Simulation summary

La₆Al₂Sn (space group Immm, #71) / r²SCAN / formation energy -0.40 eV per atom
Nb₃WMo (space group C2/m, #12) / r²SCAN / formation energy -0.08 eV per atom
Tl₃NpSn₂Te₆ (space group C2/m, #12) / r2SCAN+rVV10 / formation energy -0.51 eV per atom
BaGaAl3 (space group I4mm) / r²SCAN / formation energy -0.36 eV per atom